DFT results

With RS-DDH, we obtain for monoclinic Ba2CdC3N6 (C2/m) a theoretical band-gap energy of 4.71 eV.
Calculations on orthorhombic La2Ag3AuSi4 (C222) with HSE12 yield a theoretical band-gap energy of 0.00 eV.
Calculations on tetragonal PdNiAuSn (I-4m2) with mBEEF yield a theoretical band-gap energy of 0.00 eV.
With CAM-B3LYP, we obtain for orthorhombic ordered Ba0.25Ca0.75S (Cmmm) a theoretical band-gap energy of 6.11 eV.
Calculations on rhombohedral ordered In0.2Al0.8P (R3m) (at 3 GPa) with r²SCAN+D3(BJ) yield a theoretical band-gap energy of 1.28 eV.
Calculations on hexagonal Sc3Pd2Ga3Si (P-62m) (lattice parameters set to Sc3Pd2Al3Si values) with HSE yield a theoretical band-gap energy of 0.00 eV.
With DFT-LDA, we obtain for trigonal YZrSnC (P-3m1) a theoretical band-gap energy of 0.00 eV.
With HISS+SOC, we obtain for trigonal RaCd2Sb2 (P-3m1) (at 4 GPa) a theoretical band-gap energy of 0.70 eV.
With HSE03, we obtain for hexagonal Ti4GaPb (P-6m2) a theoretical band-gap energy of 0.00 eV.
With TPSS, we obtain for cubic AlPtCu4 (F-43m) a theoretical band-gap energy of 0.00 eV.
With GGA-PBEsol, we obtain for L12 ZrPt3 ((001) biaxial strain, ε = -0.75%) a theoretical band-gap energy of 0.00 eV.
With r²SCAN, we obtain for tetragonal LaIrGaN (P4/nmm) (lattice parameters set to LaPtGaN values) a theoretical band-gap energy of 0.00 eV.
With mBEEF, we obtain for trigonal lanthanum yttrium oxide (LaYO3) (P-3m1) (uniaxially strained by +2% along [0001], zero transverse strain) a theoretical band-gap energy of 4.70 eV.
With LDA (VWN), we obtain for trigonal selenium a theoretical band-gap energy of 0.79 eV. In the lab, it shows a band gap of 1.86 eV.
Calculations on Ga2Al2BAs5 (R3m) (+1.5% biaxial strain in the (10-10) plane, other dimensions held) with r²SCAN+rVV10 yield a theoretical band-gap energy of 0.33 eV.
With PBEsol+SOC, we obtain for monoclinic ordered TaGe0.5Si1.5 (Cm) a theoretical band-gap energy of 0.00 eV. When TaGe0.5Si1.5 (alloy) is measured, the band gap is 0 eV (metallic, no gap).
With TASK, we obtain for K3TaSeTe3 (R3m) a theoretical band-gap energy of 2.26 eV.
Calculations on orthorhombic Cs2AgNbSe4 (Fddd) with HSE yield a theoretical band-gap energy of 2.71 eV.
With TASK, we obtain for orthorhombic ordered Mg0.5Cd0.5O (Pmmn) a theoretical band-gap energy of 2.48 eV.
Calculations on rhombohedral PdAuCu2 (R3m) with HSE yield a theoretical band-gap energy of 0.00 eV.
Calculations on tetragonal LaIn3 (I4/mmm) with HSE yield a theoretical band-gap energy of 0.00 eV. In the lab, LaIn3 (AuCu3 type, Pm-3m) shows a band gap of 0 eV (a metal, no gap).
Calculations on tetragonal Ta3RhPt2 (P4/mmm) with HSE yield a theoretical band-gap energy of 0.00 eV.
Calculations on tetragonal InAl2BN4 (P-42m) (ε_[001] = +1.2%, uniaxial) with HSE yield a theoretical band-gap energy of 3.36 eV.
Calculations on rhombohedral Pb3SnSe3Te (R3m) ((0001) biaxial strain, ε = -1%) with HSE yield a theoretical band-gap energy of 0.68 eV.